First-principles data

Compound  Space group  Functional  Result
SiP2O7  No. 176  LDA  mean electron effective mass 0.54 m_e
CdHg4S3Te2  No. 44  WC  lowest optical phonon at the zone centre (negative if imaginary) 12.57 cm⁻¹